Computed values

crystal  case  theory  remark  intrinsic coercive field from the path's steepest slope (forward) [MV/cm]  intrinsic coercive field from the path's steepest slope (backward) [MV/cm]
polar orthorhombic (Pca21) ZrO2 with In on 6.25% of the cation sites and compensating vacancies on 1.56% of the O sites  (001) film at 0% biaxial strain, one quasi-random Zr30In2O63 cell, uniform polarization reversal with oxygen crossing the cation planes, through Pbcm  r2SCAN+rVV10  this method missed its lab check; real films switch at far lower fields  16.6  14.5
polar o-Hf<sub>0.25</sub>Zr<sub>0.75</sub>O<sub>2</sub> with 6.25% of the cations replaced by Ti  fully relaxed, one Zr<sub>23</sub>Hf<sub>7</sub>Ti<sub>2</sub>O<sub>64</sub> SQS, uniform shift-across (SA) switching path through Pbcm, O passing through the cation planes  DFT (LDA)  the same calculation in r2SCAN+rVV10 missed its lab check; real films switch at far lower fields  14.6  14.6